First-principles data

Formula; System; Theory; Remark; Total energy difference with respect to the wurtzite phase [meV per formula unit]
GaN with dual cation substitution by Li (12.5%) and Si (25%) in the layered-hexagonal (h-BN-type) phase, layers held planar; stress-free, Ga₃₀Si₁₂Li₆N₄₈ SQS supercell, one configuration; PBEsol; not checked against measurements; 378.2
magnesium-doped zinc blende ZnS, 50 at.% on the cation sublattice; stress-free, Zn₂₄Mg₂₄S₄₈ SQS supercell, one configuration; LDA; not checked against measurements; 3.8
La-doped layered hexagonal Zn₀.₆₇Mg₀.₃₃O with charge-compensating cation vacancies (La on 4.17%, vacancies on 2.08% of cation sites), layers held flat; stress-free, Zn₂₉Mg₁₆La₂O₄₈ SQS supercell, one configuration; HSE06 on r2SCAN+rVV10 geometries; not checked against measurements; 55.1
Ge-doped rocksalt ZnO with Ge on 4.17% of cation sites and charge-compensating cation vacancies on 4.17%; stress-free, Zn₄₄Ge₂O₄₈ SQS supercell, one configuration; r2SCAN; the same calculation in r2SCAN+rVV10 missed its lab check; 141.1
rock salt-type AlN:Be,Zr (16.7% Be, 16.7% Zr, relative to all cations); stress-free, Al₃₂Be₈Zr₈N₄₈ SQS supercell, one configuration; LDA; the same calculation in r2SCAN+rVV10 missed its lab check; 150.1
zinc blende Al₀.₇₅Sc₀.₂₅N co-doped with 4.17% Mg and 4.17% Hf on the cation sites; stress-free, Al₃₂Sc₁₂Hf₂Mg₂N₄₈ SQS supercell, one configuration; PBEsol; not checked against measurements; 108.8
zinc blende AlN co-doped with 12.5% Zn and 4.17% W on the cation sites; stress-free, Al₄₀Zn₆W₂N₄₈ SQS supercell, one configuration; PBEsol; not checked against measurements; 23.3
Ti-doped rocksalt Zn₀.₆₇Mg₀.₃₃O with Ti on 4.17% of cation sites and charge-compensating cation vacancies on 4.17%; stress-free, Zn₂₈Mg₁₆Ti₂O₄₈ SQS supercell, one configuration; r2SCAN+rVV10; this method missed its lab check; -37.4
cadmium-doped zinc blende ZnS, 16.7 at.% on the cation sublattice; stress-free, Zn₄₀Cd₈S₄₈ SQS supercell, one configuration; PBEsol; not checked against measurements; -4.5
zinc blende GaN co-doped with 16.7% Be and 16.7% Si on the cation sites; stress-free, Ga₃₂Be₈Si₈N₄₈ SQS supercell, one configuration; HSE06 on r2SCAN+rVV10 geometries; not checked against measurements; -12.1
AlN with dual cation substitution by Ga (16.7%) and La (16.7%) in the layered-hexagonal (h-BN-type) phase, layers held planar; stress-free, Al₃₂Ga₈La₈N₄₈ SQS supercell, one configuration; LDA; not checked against measurements; 300.8
zinc blende AlN co-doped with 25% Zn and 25% Ge on the cation sites; stress-free, Al₂₄Zn₁₂Ge₁₂N₄₈ SQS supercell, one configuration; r2SCAN+rVV10; not checked against measurements; 9.0